First-principles data

| formula | space group | functional | result |
|---|---|---|---|
| NiAs-type cobalt arsenide | - | PBEsol | density of states within about 0.2 eV of the Fermi level 0.629 states/eV per atom; mean Fermi velocity 4.831 10⁵ m/s |
| AuI (gold(I) iodide) | Cmcm, #63 | r2SCAN | density of states within about 0.2 eV of the Fermi level 0.312 states/eV per atom |